Calculated properties

HSE06 run on RhPtGe (space group F-43m), neutral Rh-on-Ge antisite, 24-atom cell finished: electronic density of states near the Fermi level (within about 0.4 eV) = 0.389 states/eV per atom
HSE12s run on Ca2Pd3Au (space group #166), Ca_Au (q = 0), 24 atoms per supercell finished: electronic density of states near the Fermi level (within about 0.4 eV) = 0.294 states/eV per atom
HSE12s run on Ta3Nb4CN6 (space group #156) finished: electronic density of states near the Fermi level (within about 0.4 eV) = 0.199 states/eV per atom
PBEsol run on YScPt (space group P31m), Ti substituting for Y, 1 in 9 finished: electronic density of states near the Fermi level (within about 0.4 eV) = 0.993 states/eV per atom
SG4 run on YRu2GeP (space group I4mm) finished: electronic density of states near the Fermi level (within about 0.4 eV) = 0.388 states/eV per atom
vdW-DF-cx run on La2ZrScBiSb (space group Imm2) finished: electronic density of states near the Fermi level (within about 0.4 eV) = 1.347 states/eV per atom, mixing enthalpy with respect to I4mm La2Sc2BiSb and I4mm La2Zr2BiSb = 28.45 meV/atom
r2SCAN run on Hf6PtBi (space group #200), Zn_Pt, 1/4 substitution finished: electronic density of states near the Fermi level (within about 0.4 eV) = 0.725 states/eV per atom
r2SCAN+D3(BJ) run on ZrPtSe2Te2 (space group P3m1), I substituting for Se (next to 3 Zr), 1 in 8 finished: electronic density of states near the Fermi level (within about 0.4 eV) = 0.270 states/eV per atom